First-principles data

PaS₃ in P2₁/m by r²SCAN+rVV10 -> heat of formation -1.55 eV/atom
Au3Zn2Al2 in C2/m by DFT (r2SCAN) -> heat of formation -0.31 eV/atom
Fe2RhIr in P4/mmm by DFT (r2SCAN) -> heat of formation -0.21 eV/atom
HfSrK₂Te₄ in P2/m by r²SCAN+rVV10 -> heat of formation -1.36 eV/atom
Sn₃GaPd₄Y₂ in P-4m2 by DFT (r2SCAN) -> heat of formation -0.76 eV/atom
MoRhCu in Imm2 by DFT (r2SCAN) -> heat of formation -0.05 eV/atom
Bi₃AlPd₁₂ in P4/mmm by DFT (r2SCAN) -> heat of formation -0.33 eV/atom
SrCu2Si in Pmmn by DFT (r2SCAN) -> heat of formation -0.31 eV/atom